Calculated properties

Na6CdBr8 (space group Fm-3m) by HSE06 hybrid DFT → theoretical lowest direct bandgap 4.676 eV
BaTiO2S (space group P4/mmm), under 7.5 GPa by DFT (PBEsol) → theoretical lowest direct bandgap 0.730 eV
Cd6S5Se (space group P-4m2) by rev-vdW-DF2 → theoretical lowest direct bandgap 0.775 eV
CdHgZn2Te4 (space group I-4), uniaxially strained by +2.25% along [110] by PBE+D3(BJ) → theoretical lowest direct bandgap 0.486 eV
Zn8S5Se3 (space group P3m1), +3% biaxial strain parallel to (0001) by HSE06@PBE → theoretical lowest direct bandgap 2.470 eV
YAlSi2O7 (space group C2), at the lattice parameters of YScSi2O7 by HSE06 hybrid DFT → theoretical lowest direct bandgap 5.865 eV
Sr2ZrHfO6 (space group I4/m) by HSE06@PBE → theoretical lowest direct bandgap 5.850 eV
Cu2ScGaO4 (space group P-3m1) by B3LYP → theoretical lowest direct bandgap 3.966 eV
Pb2Sn2I7Br, isolated sheet, +2% equibiaxial in-plane strain by HSE06 hybrid DFT → theoretical lowest direct bandgap 3.131 eV
SiSe2 (space group I-42d) by GW (G0W0 from PBE) → theoretical lowest direct bandgap 3.721 eV
NaCs3H4 (space group Pmmm) by rSCAN → theoretical lowest direct bandgap 1.992 eV
Sc3In2N5 (space group I4/mmm), +0.5% biaxial strain parallel to (001) by r²SCAN+D3(BJ) → theoretical lowest direct bandgap 0.763 eV